Simulation summary

| compound | symmetry | method | calculated direct gap E_g,dir [eV] |
|---|---|---|---|
| tetragonal AlNbO4 | P-4m2, tetragonal | GW (G0W0@PBE) | 3.573 |